β-MnO2 (P42/mnm) | PBE+D3(BJ) (remark: not the ground state; doubtful: the average over energy may be far from the value at the Fermi level itself, and can even change the other way) | density of states within about 0.2 eV of the Fermi level 0.117 states/eV per atom | spin polarisation near the Fermi level 64.84 %
Sr5In4Al (P4/mmm), on the lattice of Sr5Cd4Al | PBEsol | density of states within about 0.2 eV of the Fermi level 0.551 states/eV per atom
Pt3Cd3Ga2 (Pmm2) | LAK | density of states within about 0.2 eV of the Fermi level 0.284 states/eV per atom
GaBSb2 (R3m) | SCAN (remark: doubtful) | density of states within about 0.2 eV of the Fermi level 0.036 states/eV per atom
MoAg (#65) | r²SCAN | density of states within about 0.2 eV of the Fermi level 0.639 states/eV per atom | mean Fermi velocity 6.107 10⁵ m/s
LiCaAgAl (#216), at 2.5 GPa | r²SCAN | density of states within about 0.2 eV of the Fermi level 0.503 states/eV per atom | mean Fermi velocity 5.081 10⁵ m/s
Ti$_3$Ni$_2$Al$_4$ (#21) | rev-vdW-DF2 | density of states within about 0.2 eV of the Fermi level 0.883 states/eV per atom
RuNbN2 (P4/mmm), at 12 GPa | PBEsol | density of states within about 0.2 eV of the Fermi level 0.514 states/eV per atom | mean Fermi velocity 4.140 10⁵ m/s
ordered PbSi$_{0.5}$Ge$_{1.5}$ (#156), +2% biaxial strain in the (0001) plane | SCAN | density of states within about 0.2 eV of the Fermi level 0.165 states/eV per atom
Sb2S2Te (I4/mmm), at 1 GPa | PBE+D3 (remark: doubtful) | density of states within about 0.2 eV of the Fermi level 0.141 states/eV per atom
alpha-Ta | revPBE | density of states within about 0.2 eV of the Fermi level 1.351 states/eV per atom | mean Fermi velocity 5.852 10⁵ m/s | elastic constant C11 263.9 GPa | elastic constant C12 164.8 GPa [experimental value: C11 260.2 GPa (bcc, 298 K), C12 161.1 GPa (bcc, single crystal, 300 K)]
C15 LuRh$_2$ | PBEsol | density of states within about 0.2 eV of the Fermi level 0.583 states/eV per atom